Calculated properties

free-standing (111) slab of polar orthorhombic (Pca21) Hf₀.₅Zr₀.₅O₂ with 8 cation layers, polar axis c, Hf and Zr in alternate planes, with 4 × (O replaced by 2 F) on each face per 45 Å² cell; r²SCAN+rVV10 (remark: not checked against measurements); relative change in interlayer spacing from the bulk value for cation layers 7 and 8 (layer 1 at the positive face of the polarisation) 4.3 %